Computed values

Measurements on La2CuO4 (I4/mmm) find a = 3.814, c = 13.15 Å (tetragonal, tetragonal approximation of orthorhombic structure). Measurements on La2CuO4 (Cmce) find a density of 7.03 g/cm³ (single crystal, annealed in N2). Calculations on T′-La2CuO4 [I4/mmm] with DFT-PBE yield a lattice constant a of 4.021 Å, a lattice constant c of 12.68 Å, a density of 6.567 g/cm³, a mean distance to the nearest neighbour of 2.223 Å and a shortest distance between two atoms of 2.010 Å.

Calculations on the In2Al3P5 (100) surface [Imm2] (8.0 Å thick film) with RPBE+D3(BJ) (remark: doubtful: it includes the strain energy of another functional's geometry) yield a surface energy of 1.21 J/m².

With DFT-PBE, we obtain for the (0001) surface of Lu [P63/mmc] (5.5 Å film) a mean distance to the nearest neighbour of 3.296 Å, a distance between the film's outermost nuclei of 2.601 Å and a shortest distance between two atoms of 3.296 Å.

Calculations on the (001) face of ZnSnO3 (zinc tin trioxide) [C2/m] (15.3 Å thick film) with DFT-PBE yield an ionization potential of 7.70 eV.

Calculations on BaCd2CTe [P3m1] with DFT-HSE06 yield a computed band gap of 0.58 eV.

With DFT-PBEsol, we obtain for WReO6 [P4/mmm] a density of states within about 0.4 eV of the Fermi level of 0.164 states/eV per atom.

Calculations on a (010)-oriented film of PdSn (thickness ~8 Å, Ag replacing the outermost Pd atoms) with DFT (LDA) yield a computed band gap of 0.00 eV.

Calculations on the (010) surface of SnGe2SeTe2 [P3m1] (6.3 Å film) with DFT-PBE yield a surface energy of 0.32 J/m².